Simulation summary

## cubic platinum dialuminide (Fm-3m, #225), freestanding 0.83 nm (110) film, 4-layer slab
RPBE on rescaled r2SCAN geometries results
remark: not checked against measurements
excess energy over the bulk crystal (0 K): 0.315 eV/atom
excess energy per nominal surface area (0 K): 1.20 J/m²

## cubic tantalum(IV) carbide (Fm-3m, #225), freestanding 1.11 nm (110) film, 7-layer slab
PBEsol on rescaled r2SCAN geometries results
remark: not checked against measurements
excess energy over the bulk crystal (0 K): 0.447 eV/atom
excess energy per nominal surface area (0 K): 3.59 J/m²

## trigonal tantalum heminitride (P-3m1, #164), unsupported nanowire of diameter 1.02 nm with its axis along [0001], made, 30 atoms per unit cell, composition Ta20N10
DFT-r2SCAN results
remark: not checked against measurements; magnetic here, unlike the bulk, perhaps spuriously
excess energy over the bulk crystal (0 K): 0.982 eV/atom
excess energy per nominal surface area (0 K): 3.01 J/m²

## PdSi (Pnma), free-standing 0.52 nm thick (010) film, 3 atomic layers
RPBE on rescaled r2SCAN geometries results
remark: not checked against measurements
excess energy over the bulk crystal (0 K): 0.389 eV/atom
excess energy per nominal surface area (0 K): 1.07 J/m²

## tetragonal ditantalum silicide (I4/mcm, #140), freestanding 1.17 nm (101) film, slab of 18 atomic layers cleaved to leave Ta 0.34 Å above the underlying Si plane on each face
RPBE on rescaled r2SCAN geometries results
remark: not checked against measurements
excess energy over the bulk crystal (0 K): 0.419 eV/atom
excess energy per nominal surface area (0 K): 2.41 J/m²

## hexagonal Al3Ir (P63/mmc, #194), freestanding 1.49 nm (11-20) film, 7-layer slab
DFT-r2SCAN results
remark: not checked against measurements
excess energy over the bulk crystal (0 K): 0.170 eV/atom
excess energy per nominal surface area (0 K): 1.33 J/m²

## tetragonal zirconium trialuminide (I4/mmm, #139), unsupported nanowire of diameter 0.96 nm with its axis along [110], made, D0₂₃ structure, 24 atoms per repeat unit, composition Al18Zr6
DFT-r2SCAN results
remark: not checked against measurements; magnetic here, unlike the bulk, perhaps spuriously
excess energy over the bulk crystal (0 K): 0.781 eV/atom
excess energy per nominal surface area (0 K): 1.75 J/m²

## cubic OsAl (Pm-3m, #221), freestanding 0.85 nm (110) film, 4-layer slab
PBEsol on rescaled r2SCAN geometries results
remark: not checked against measurements
excess energy over the bulk crystal (0 K): 0.528 eV/atom
excess energy per nominal surface area (0 K): 2.67 J/m²

## cubic cobalt metal (Fm-3m, #225), unsupported nanowire of diameter 0.83 nm with its axis along [111], made, 31 atoms in one repeat length
DFT-PBEsol results
remark: not checked against measurements
excess energy over the bulk crystal (0 K): 0.978 eV/atom
excess energy per nominal surface area (0 K): 3.12 J/m²

## cubic triniobium aluminide (Pm-3n, #223), unsupported nanowire of diameter 0.45 nm with its axis along [111], made, 8 atoms per unit cell, composition Al2Nb6
RPBE on rescaled r2SCAN geometries results
remark: not checked against measurements; partly reconstructed from the ideal cut
excess energy over the bulk crystal (0 K): 2.029 eV/atom
excess energy per nominal surface area (0 K): 2.03 J/m²

## CoSi (P213), free-standing 1.77 nm thick (111) film, 28 atomic layers, unlike faces with the top one Co-terminated and cut 0.71 Å above the next Si layer
DFT-r2SCAN results
remark: not checked against measurements; magnetic here, unlike the bulk, perhaps spuriously
excess energy over the bulk crystal (0 K): 0.176 eV/atom
excess energy per nominal surface area (0 K): 2.37 J/m²

## Cu2Al3 (P-3m1), free-standing 0.86 nm diameter [0001] nanowire, 20 atoms per repeat, as Al12Cu8
RPBE on rescaled r2SCAN geometries results
remark: not checked against measurements
excess energy over the bulk crystal (0 K): 0.472 eV/atom
excess energy per nominal surface area (0 K): 1.08 J/m²

## hexagonal niobium disilicide (P6222, #180), unsupported nanowire of diameter 0.87 nm with its axis along [0001], made, 27 atoms per unit cell, composition Nb9Si18
DFT-r2SCAN results
remark: not checked against measurements; partly reconstructed from the ideal cut; magnetic here, unlike the bulk, perhaps spuriously
excess energy over the bulk crystal (0 K): 0.907 eV/atom
excess energy per nominal surface area (0 K): 2.17 J/m²

## tetragonal Os2Al3 (I4/mmm, #139), freestanding 0.71 nm (001) film, slab of 5 atomic layers cleaved to leave Al 1.26 Å above the underlying Os plane on each face
RPBE on rescaled r2SCAN geometries results
remark: not checked against measurements
excess energy over the bulk crystal (0 K): 0.368 eV/atom
excess energy per nominal surface area (0 K): 1.49 J/m²

## cubic nickel (Fm-3m, #225), freestanding 1.84 nm (110) film, 15-layer slab
RPBE on rescaled PBEsol geometries results
remark: not checked against measurements
excess energy over the bulk crystal (0 K): 0.148 eV/atom
excess energy per nominal surface area (0 K): 2.00 J/m²

## trigonal Pd2Al3 (P-3m1, #164), unsupported nanowire of diameter 0.64 nm with its axis along [10-10], made, 15 atoms per unit cell, composition Al9Pd6
DFT-r2SCAN results
remark: not checked against measurements; partly reconstructed from the ideal cut
excess energy over the bulk crystal (0 K): 1.019 eV/atom
excess energy per nominal surface area (0 K): 1.66 J/m²

## TaN (P-6m2), free-standing 1.34 nm diameter [0001] nanowire, 38 atoms per repeat, as Ta19N19
DFT-r2SCAN results
remark: not checked against measurements; magnetic here, unlike the bulk, perhaps spuriously
excess energy over the bulk crystal (0 K): 0.644 eV/atom
excess energy per nominal surface area (0 K): 3.22 J/m²

## tetragonal Ru2Al3 (I4/mmm, #139), freestanding 0.71 nm (001) film, slab of 5 atomic layers cleaved to leave Al 1.26 Å above the underlying Ru plane on each face
DFT-r2SCAN results
remark: not checked against measurements
excess energy over the bulk crystal (0 K): 0.344 eV/atom
excess energy per nominal surface area (0 K): 1.46 J/m²

## OsSi (Pm-3m), free-standing 2.29 nm thick (110) film, 11 atomic layers
DFT-r2SCAN results
remark: not checked against measurements
excess energy over the bulk crystal (0 K): 0.129 eV/atom
excess energy per nominal surface area (0 K): 1.86 J/m²

## trigonal Pt2Al3 (P-3m1, #164), freestanding 1.04 nm (0001) film, slab of 10 atomic layers cleaved to leave Al 0.97 Å above the underlying Pt plane on each face
PBEsol on rescaled r2SCAN geometries results
remark: not checked against measurements
excess energy over the bulk crystal (0 K): 0.307 eV/atom
excess energy per nominal surface area (0 K): 1.61 J/m²

## Ti (P63/mmc), free-standing 0.67 nm thick (10-11) film, 6 atomic layers, both faces Ti-terminated and cut 0.37 Å above the next layer
RPBE on rescaled r2SCAN geometries results
remark: not checked against measurements
excess energy over the bulk crystal (0 K): 0.590 eV/atom
excess energy per nominal surface area (0 K): 1.79 J/m²

## tetragonal ditungsten nitride (I41/amd, #141), freestanding 1.13 nm (101) film, 18-atomic-layer slab, W-terminated on both sides, each cut 0.94 Å above the next N/W layer
PBEsol on rescaled r2SCAN geometries results
remark: not checked against measurements
excess energy over the bulk crystal (0 K): 0.445 eV/atom
excess energy per nominal surface area (0 K): 3.36 J/m²